DFT results

Within r2SCAN + harmonic transition-state theory, a threefold-coordinated Ge atom bonded to three Si atoms near the interface of strain-relaxed Si0.75Ge0.25(001) with SiO2 (0.5 Å into the Si0.75Ge0.25 from interface 2, total charge 0, reaction: Ge• + HCl → Ge-Cl + H) (remark: one path at one site in one model; the released atom ends up bonded, not free; only H's modes are counted, with one too many at the saddle; no tunnelling; not checked against measurements) is found to have a kinetic isotope effect on the forward rate, hydrogen over deuterium (at 125 °C) of 1.3, a kinetic isotope effect on the forward rate, hydrogen over deuterium (at 400 °C) of 1.1, a kinetic isotope effect on the reverse rate, hydrogen over deuterium (at 125 °C) of 0.7 and a kinetic isotope effect on the reverse rate, hydrogen over deuterium (at 400 °C) of 0.9.

a Ga dangling bond back-bonded to three N atoms near the interface of SiO2 on the polar faces of GaN (0.7 Å into the GaN from interface 1, the Ga face, (0001), of GaN against SiO2, total charge 0, reaction: among the atoms of Ga-F + H2O, a step that breaks Ga-O, Ga-F and O-H and forms Ga-O, Ga-O and F-H) was studied in r2SCAN + harmonic transition-state theory (remark: one path at one site in one model; a more direct path may be much lower; an end point may not be fully relaxed; may include a change elsewhere in the stack; only H's modes are counted, with one too many at the saddle; no tunnelling; not checked against measurements), where its kinetic isotope effect on the forward rate, hydrogen over deuterium (at 125 °C) equals 1.5 and its kinetic isotope effect on the forward rate, hydrogen over deuterium (at 400 °C) equals 1.2.

Within r2SCAN + harmonic transition-state theory, an In dangling-bond defect (two In–P back bonds, one In–O) in the interfacial region of Al2O3 on In-terminated InP(001) (0.5 Å into the InP from interface 1, the upper cation-terminated (001) face of InP against Al2O3, total charge 0, reaction: In• + HCl → In-Cl + H) (remark: one path at one site in one model; the released atom ends up bonded, not free; a higher saddle may be missing; only H's modes are counted; no tunnelling; not checked against measurements) is found to have a kinetic isotope effect on the forward rate, hydrogen over deuterium (at 125 °C) of 1.6 and a kinetic isotope effect on the forward rate, hydrogen over deuterium (at 400 °C) of 1.5.

Within r2SCAN + harmonic transition-state theory, a regular O atom near the interface of amorphous SiO2 on β-Ga2O3(-201) (0.4 Å into the amorphous SiO2 from interface 1, total charge +1, reaction: O-H → H on another O, sought towards the channel's middle) (remark: one path at one site in one model; the reactants have a lower arrangement; only H's modes are counted, with one too many at the saddle; no tunnelling; not checked against measurements) is found to have a kinetic isotope effect on the forward rate, hydrogen over deuterium (at 125 °C) of 2.1 and a kinetic isotope effect on the forward rate, hydrogen over deuterium (at 400 °C) of 1.5.

Within r2SCAN+rVV10 + harmonic transition-state theory, an O vacancy near the interface of amorphous Al2O3 on monolayer WSe2 (3.2 Å into the amorphous Al2O3 from interface 1, total charge +1, reaction: H in the O vacancy → the vacancy + H on a nearby anion) (remark: one path at one site in one model; an end point may not be fully relaxed; may include a change elsewhere in the stack; a higher saddle may be missing; only H's modes are counted; no tunnelling; not checked against measurements) is found to have a kinetic isotope effect on the forward rate, hydrogen over deuterium (at 125 °C) of 0.7, a kinetic isotope effect on the forward rate, hydrogen over deuterium (at 400 °C) of 0.9, a kinetic isotope effect on the reverse rate, hydrogen over deuterium (at 125 °C) of 1.7 and a kinetic isotope effect on the reverse rate, hydrogen over deuterium (at 400 °C) of 1.5.

Within r2SCAN + harmonic transition-state theory, a C dangling bond (backed by three Si, a C adatom on the hollow site) near the interface of SiO2 on the polar faces of 4H-SiC (model 3) (0.5 Å into the amorphous SiO2 from interface 1, the Si face, (0001), of 4H-SiC against SiO2, total charge 0, reaction: C-H → H in one of that atom's back bonds) (remark: one path at one site in one model; only H's modes are counted, with one too many at the saddle; no tunnelling; the same calculation in HSE06 missed its lab check) is found to have a kinetic isotope effect on the forward rate, hydrogen over deuterium (at 125 °C) of 0.8, a kinetic isotope effect on the forward rate, hydrogen over deuterium (at 400 °C) of 0.9, a kinetic isotope effect on the reverse rate, hydrogen over deuterium (at 125 °C) of 1.4 and a kinetic isotope effect on the reverse rate, hydrogen over deuterium (at 400 °C) of 1.1.

a regular O atom near the interface of HfO2 on Si(001) (0.0 Å into the Si from interface 1, the upper (001) face of Si against HfO2, total charge +1, reaction: H in a bond of the channel → H on the interface's O) was studied in r2SCAN + harmonic transition-state theory (remark: one path at one site in one model; an end point may not be fully relaxed; only H's modes are counted; no tunnelling; not checked against measurements), where its kinetic isotope effect on the forward rate, hydrogen over deuterium (at 125 °C) equals 2.4 and its kinetic isotope effect on the forward rate, hydrogen over deuterium (at 400 °C) equals 1.8.

a Si DB backed by three C atoms near the 4H-SiC(0001)/Al2O3 interface (0.9 Å into the 4H-SiC from interface 1, the Si face, (0001), of 4H-SiC against Al2O3, total charge 0, reaction: Si-H + H′2 → Si-H′ + HH′) was studied in r2SCAN + harmonic transition-state theory (remark: one path at one site in one model; only H's modes are counted; no tunnelling; the same calculation in HSE06 missed its lab check), where its kinetic isotope effect on the forward rate, hydrogen over deuterium (at 125 °C) equals 3.1, its kinetic isotope effect on the forward rate, hydrogen over deuterium (at 400 °C) equals 2.4, its kinetic isotope effect on the reverse rate, hydrogen over deuterium (at 125 °C) equals 3.2 and its kinetic isotope effect on the reverse rate, hydrogen over deuterium (at 400 °C) equals 2.4.

Within r2SCAN + harmonic transition-state theory, an O vacancy near the SiO2/Si(001) interface (model 2) (1.4 Å into the Si from interface 1, total charge 0, reaction: Si-Si + HCl → Si-Cl + H-Si) (remark: one path at one site in one model; may include a change elsewhere in the stack; only H's modes are counted; no tunnelling; not checked against measurements) is found to have a kinetic isotope effect on the forward rate, hydrogen over deuterium (at 125 °C) of 2.9, a kinetic isotope effect on the forward rate, hydrogen over deuterium (at 400 °C) of 2.1, a kinetic isotope effect on the reverse rate, hydrogen over deuterium (at 125 °C) of 2.6 and a kinetic isotope effect on the reverse rate, hydrogen over deuterium (at 400 °C) of 1.8.

Within r2SCAN + harmonic transition-state theory, a Si3≡Si• dangling bond near the HfSiO4/Si(001) interface (0.5 Å into the Si from interface 2, the lower (001) face of Si against HfSiO4, total charge 0, reaction: Si-H + HF → Si-F + H2) (remark: one path at one site in one model; only H's modes are counted; no tunnelling; not checked against measurements) is found to have a kinetic isotope effect on the forward rate, hydrogen over deuterium (at 125 °C) of 3.1, a kinetic isotope effect on the forward rate, hydrogen over deuterium (at 400 °C) of 2.2, a kinetic isotope effect on the reverse rate, hydrogen over deuterium (at 125 °C) of 1.8 and a kinetic isotope effect on the reverse rate, hydrogen over deuterium (at 400 °C) of 1.9.

a Ge-centred dangling bond with Si₂Ge back-bonds near the SiO2/Si0.5Ge0.5(001) interface with Si0.5Ge0.5 at its own relaxed lattice constant (1.4 Å into the Si0.5Ge0.5 from interface 1, total charge 0, reaction: Ge-F + H2O → Ge-OH + HF) was studied in r2SCAN + harmonic transition-state theory (remark: one path at one site in one model; only H's modes are counted, with one too many at the saddle; no tunnelling; not checked against measurements), where its kinetic isotope effect on the forward rate, hydrogen over deuterium (at 125 °C) equals 1.0, its kinetic isotope effect on the forward rate, hydrogen over deuterium (at 400 °C) equals 1.0, its kinetic isotope effect on the reverse rate, hydrogen over deuterium (at 125 °C) equals 0.7 and its kinetic isotope effect on the reverse rate, hydrogen over deuterium (at 400 °C) equals 0.8.

Within r2SCAN + harmonic transition-state theory, three-coordinated Ge defect (2 × Ge, 1 × O neighbors) near the interface of Ge(001) with GeO2 (0.9 Å into the Ge from interface 1, total charge 0, reaction: Ge• + HF → Ge-F + H) (remark: one path at one site in one model; a route with other bond changes is lower; an end point may not be fully relaxed; more than one step, with one saddle converged; the path dips below its start; only H's modes are counted, with one too many at the saddle; no tunnelling; not checked against measurements) is found to have a kinetic isotope effect on the forward rate, hydrogen over deuterium (at 125 °C) of 2.9 and a kinetic isotope effect on the forward rate, hydrogen over deuterium (at 400 °C) of 1.6.

Within r2SCAN + harmonic transition-state theory, an As_2O≡Ga• centre near the interface of Al2O3 on cation-terminated In0.5Ga0.5As(001) (0.5 Å into the In0.5Ga0.5As from interface 1, the upper cation-terminated (001) face of In0.5Ga0.5As against Al2O3, total charge 0, reaction: among the atoms of Ga• + NH3, a step that breaks N-H and forms Ga-H and Al-O) (remark: one path at one site in one model; a more direct path may be much lower; only H's modes are counted, with one too many at the saddle; no tunnelling; not checked against measurements) is found to have a kinetic isotope effect on the forward rate, hydrogen over deuterium (at 125 °C) of 4.1 and a kinetic isotope effect on the forward rate, hydrogen over deuterium (at 400 °C) of 2.0.

a regular O site near the amorphous Al2O3/SnO(001) interface (1.5 Å into the amorphous Al2O3 from interface 2, total charge +1, reaction: O-H → H on another O, sought towards the channel's middle) was studied in r2SCAN+rVV10 + harmonic transition-state theory (remark: one path at one site in one model; only H's modes are counted; no tunnelling; not checked against measurements), where its kinetic isotope effect on the forward rate, hydrogen over deuterium (at 125 °C) equals 3.2, its kinetic isotope effect on the forward rate, hydrogen over deuterium (at 400 °C) equals 2.2, its kinetic isotope effect on the reverse rate, hydrogen over deuterium (at 125 °C) equals 3.0 and its kinetic isotope effect on the reverse rate, hydrogen over deuterium (at 400 °C) equals 2.1.

an N dangling bond (backed by three Ga) near the interface of Al2SiO5 on GaN(0001) (1.0 Å into the GaN from interface 2, the N face, (000-1), of GaN against Al2SiO5, total charge 0, reaction: N-H + H′2 → N-H′ + HH′) was studied in r2SCAN + harmonic transition-state theory (remark: one path at one site in one model; only H's modes are counted; no tunnelling; not checked against measurements), where its kinetic isotope effect on the forward rate, hydrogen over deuterium (at 125 °C) equals 3.2, its kinetic isotope effect on the forward rate, hydrogen over deuterium (at 400 °C) equals 2.6, its kinetic isotope effect on the reverse rate, hydrogen over deuterium (at 125 °C) equals 3.2 and its kinetic isotope effect on the reverse rate, hydrogen over deuterium (at 400 °C) equals 2.6.